Computed values

Q: What does r²SCAN+rVV10 give for ScZnNaTe3 (Cmcm)?
A: The formation energy is -1.06 eV atom⁻¹.

Q: What does r2SCAN give for MgZrSe2 (P63/mmc)?
A: The formation energy is -1.43 eV atom⁻¹.

Q: What does r²SCAN+rVV10 give for Sc2GeI2 (R-3m)?
A: The formation energy is -1.26 eV atom⁻¹.